Ni3Ti5 [P4/mmm], (001)-plane biaxial strain: +2.4% / SevenNet-0 (machine-learned potential) / volume 14 Å³ per atom
YRh2Zn3 [P6/mmm] / hybrid DFT (HSE06) / lowest optical phonon at the zone centre (negative if imaginary) 91.99 cm⁻¹
Mn4Ni5 [I4/mmm], +1.5% biaxial strain in the (001) plane / DFT (r2SCAN) (remark: not the ground state; doubtful) / energy relative to the unstrained cell 2.944 meV/atom / mean in-plane stress, positive in tension 2.536 GPa
La2RbCsO4 [P-6m2], uniaxial [1-100] strain of -2% / DFT-PBEsol / hole mass (harmonic mean over directions) 1.518 m_e / median energy of the optical transitions 8.320 eV / energy relative to the unstrained cell 3.228 meV/atom / uniaxial stress, positive in tension -2.574 GPa